DFT results

substrate-free Hf<sub>0.5</sub>Zr<sub>0.5</sub>O<sub>2</sub> film 8 cation layers thick, cut parallel to the (100) plane of the tetragonal P42/nmc crystal, hkl relative to a 3.6 Å × 3.6 Å × 5.2 Å cell, alternating Hf and Zr cation planes, each surface covered with 3 H<sub>2</sub>O per 37 Å² cell | PBEsol on r2SCAN+rVV10 geometries (remark: not checked against measurements; it may have no barrier to the lower form; some molecules are loosely bound and turn easily; sensitive to the arrangement of H; only metastable) | absolute vacuum-level difference between the two surfaces: 0.02 eV